{"formula": "monoclinic lithium aluminum chloride Li₂AlCl₅", "sg": "P2₁", "xc": "r2SCAN+rVV10", "lowest zone-center optical phonon frequency [cm⁻¹]": 47, "maximum zone-center phonon frequency with LO-TO splitting [cm⁻¹]": 539}
{"formula": "rhombohedral indium tin bromide InSnBr₃", "sg": "R3c", "xc": "r2SCAN+rVV10", "lowest zone-center optical phonon frequency [cm⁻¹]": 32, "maximum zone-center phonon frequency with LO-TO splitting [cm⁻¹]": 179, "average polar-mode frequency ⟨ω⟩ [cm⁻¹]": 42}
{"formula": "tetragonal ordered Hg₀.₅Zn₀.₅BeTe₂", "sg": "I4̄", "xc": "r2SCAN+rVV10", "lowest zone-center optical phonon frequency [cm⁻¹]": 46, "maximum zone-center phonon frequency with LO-TO splitting [cm⁻¹]": 476}
{"formula": "orthorhombic rubidium copper iodide RbCu₂I₃", "sg": "Cmcm", "xc": "r2SCAN+rVV10", "lowest zone-center optical phonon frequency [cm⁻¹]": 25, "maximum zone-center phonon frequency with LO-TO splitting [cm⁻¹]": 182}
{"formula": "monoclinic RbSbP₂S₆", "sg": "P2₁", "xc": "r2SCAN+rVV10", "lowest zone-center optical phonon frequency [cm⁻¹]": 42, "maximum zone-center phonon frequency with LO-TO splitting [cm⁻¹]": 675, "average polar-mode frequency ⟨ω⟩ [cm⁻¹]": 64}
{"formula": "triclinic NaAlSiO₄", "sg": "P1", "xc": "r2SCAN+rVV10", "lowest zone-center optical phonon frequency [cm⁻¹]": 36, "maximum zone-center phonon frequency with LO-TO splitting [cm⁻¹]": 1134}
{"formula": "orthorhombic K₂Na(BF₄)₃", "sg": "P2₁2₁2₁", "xc": "r2SCAN+rVV10", "lowest zone-center optical phonon frequency [cm⁻¹]": 23, "maximum zone-center phonon frequency with LO-TO splitting [cm⁻¹]": 1165}
{"formula": "tetragonal Be₂SbI", "sg": "I4̄2d", "xc": "r2SCAN+rVV10", "lowest zone-center optical phonon frequency [cm⁻¹]": 88, "maximum zone-center phonon frequency with LO-TO splitting [cm⁻¹]": 590}
{"formula": "rhombohedral KAsF₆", "sg": "R3m", "xc": "r2SCAN+rVV10", "lowest zone-center optical phonon frequency [cm⁻¹]": 46, "maximum zone-center phonon frequency with LO-TO splitting [cm⁻¹]": 747}
{"formula": "Li2PdS2", "sg": "Immm", "xc": "r2SCAN+rVV10", "lowest zone-center optical phonon frequency [cm⁻¹]": 85, "maximum zone-center phonon frequency with LO-TO splitting [cm⁻¹]": 502}
{"formula": "orthorhombic Cs₃SbO₄", "sg": "Pnma", "xc": "r2SCAN+rVV10", "lowest zone-center optical phonon frequency [cm⁻¹]": 22, "maximum zone-center phonon frequency with LO-TO splitting [cm⁻¹]": 746}
{"formula": "PbI2", "sg": "Pmma", "xc": "r2SCAN+rVV10", "lowest zone-center optical phonon frequency [cm⁻¹]": 17, "maximum zone-center phonon frequency with LO-TO splitting [cm⁻¹]": 127, "smallest eigenvalue of the total (electronic + ionic) static dielectric tensor": 7.36}
{"formula": "trigonal silver scandium sulfide AgScS₂", "sg": "P3̄m1", "xc": "r2SCAN+rVV10", "lowest zone-center optical phonon frequency [cm⁻¹]": 48, "maximum zone-center phonon frequency with LO-TO splitting [cm⁻¹]": 381}
{"formula": "tetragonal calcium copper arsenide CaCu₂As₂", "sg": "I4/mmm", "xc": "r2SCAN", "lowest zone-center optical phonon frequency [cm⁻¹]": -57, "ω_max(Γ) without LO-TO splitting [cm⁻¹]": 197}
{"formula": "epsilon-GaSe", "xc": "r2SCAN+rVV10", "lowest zone-center optical phonon frequency [cm⁻¹]": 19, "maximum zone-center phonon frequency with LO-TO splitting [cm⁻¹]": 310}
{"formula": "rhombohedral sodium bismuth copper chloride Na₂BiCuCl₆", "sg": "R3", "xc": "r2SCAN+rVV10", "lowest zone-center optical phonon frequency [cm⁻¹]": 56, "maximum zone-center phonon frequency with LO-TO splitting [cm⁻¹]": 281}
{"formula": "tetragonal RbMgHF₂", "sg": "P4/mmm", "xc": "r2SCAN+rVV10", "lowest zone-center optical phonon frequency [cm⁻¹]": 160, "maximum zone-center phonon frequency with LO-TO splitting [cm⁻¹]": 1248}
{"formula": "triclinic Na₇P₅O₁₆", "sg": "P1", "xc": "r2SCAN+rVV10", "lowest zone-center optical phonon frequency [cm⁻¹]": 53, "maximum zone-center phonon frequency with LO-TO splitting [cm⁻¹]": 1318}
{"formula": "tetragonal barium lanthanum selenide BaLa₂Se₄", "sg": "I4̄2d", "xc": "r2SCAN+rVV10", "lowest zone-center optical phonon frequency [cm⁻¹]": 71, "maximum zone-center phonon frequency with LO-TO splitting [cm⁻¹]": 210}
{"formula": "orthorhombic cesium zinc scandium sulfide CsZnScS₃", "sg": "Cmcm", "xc": "r2SCAN+rVV10", "lowest zone-center optical phonon frequency [cm⁻¹]": 47, "maximum zone-center phonon frequency with LO-TO splitting [cm⁻¹]": 367}
{"formula": "K4Ge(P2S6)2", "sg": "C2/c", "xc": "r2SCAN+rVV10", "lowest zone-center optical phonon frequency [cm⁻¹]": 27, "maximum zone-center phonon frequency with LO-TO splitting [cm⁻¹]": 692}
{"formula": "rhombohedral GeSbSe₂Br", "sg": "R3m", "xc": "r2SCAN+rVV10", "lowest zone-center optical phonon frequency [cm⁻¹]": 35, "maximum zone-center phonon frequency with LO-TO splitting [cm⁻¹]": 230, "average polar-mode frequency ⟨ω⟩ [cm⁻¹]": 57}
{"formula": "tetragonal potassium magnesium phosphide KMgP", "sg": "P4/nmm", "xc": "r2SCAN+rVV10", "lowest zone-center optical phonon frequency [cm⁻¹]": 110, "maximum zone-center phonon frequency with LO-TO splitting [cm⁻¹]": 368, "average polar-mode frequency ⟨ω⟩ [cm⁻¹]": 175}
{"formula": "orthorhombic sodium silver antimonide Na₂AgSb", "sg": "Cmcm", "xc": "r2SCAN+rVV10", "lowest zone-center optical phonon frequency [cm⁻¹]": 50, "maximum zone-center phonon frequency with LO-TO splitting [cm⁻¹]": 218, "average polar-mode frequency ⟨ω⟩ [cm⁻¹]": 116}
{"formula": "orthorhombic potassium magnesium selenide K₂MgSe₂", "sg": "Ibam", "xc": "r2SCAN+rVV10", "lowest zone-center optical phonon frequency [cm⁻¹]": 64, "maximum zone-center phonon frequency with LO-TO splitting [cm⁻¹]": 349}
{"formula": "rhombohedral potassium silver chloride K₃AgCl₄", "sg": "R3m", "xc": "r2SCAN+rVV10", "lowest zone-center optical phonon frequency [cm⁻¹]": 37, "maximum zone-center phonon frequency with LO-TO splitting [cm⁻¹]": 224, "average polar-mode frequency ⟨ω⟩ [cm⁻¹]": 95}
{"formula": "rhombohedral lithium nickel iridium hydride LiNiIrH₇", "sg": "R3m", "xc": "PBEsol", "lowest zone-center optical phonon frequency [cm⁻¹]": -135, "ω_max(Γ) without LO-TO splitting [cm⁻¹]": 2176}
{"formula": "Li2HgSBr2", "sg": "Cmc21", "xc": "r2SCAN+rVV10", "lowest zone-center optical phonon frequency [cm⁻¹]": 31, "maximum zone-center phonon frequency with LO-TO splitting [cm⁻¹]": 400, "average polar-mode frequency ⟨ω⟩ [cm⁻¹]": 50}
{"formula": "MgSnGeTe3", "sg": "P3m1", "xc": "r2SCAN+rVV10", "lowest zone-center optical phonon frequency [cm⁻¹]": 5, "maximum zone-center phonon frequency with LO-TO splitting [cm⁻¹]": 239}
{"formula": "monoclinic HfSeS₂", "sg": "P2₁/m", "xc": "r2SCAN+rVV10", "lowest zone-center optical phonon frequency [cm⁻¹]": 71, "maximum zone-center phonon frequency with LO-TO splitting [cm⁻¹]": 525}
{"formula": "orthorhombic titanium tantalum hydride TiTaH₃", "sg": "Pmm2", "xc": "PBEsol", "lowest zone-center optical phonon frequency [cm⁻¹]": 195, "ω_max(Γ) without LO-TO splitting [cm⁻¹]": 1541, "frequency of H vibrating in phase with its periodic images [cm⁻¹]": 1304}
{"formula": "triclinic scandium zirconium oxide Sc₂ZrO₅", "sg": "P1̄", "xc": "r2SCAN", "lowest zone-center optical phonon frequency [cm⁻¹]": 110, "average polar-mode frequency ⟨ω⟩ [cm⁻¹]": 226}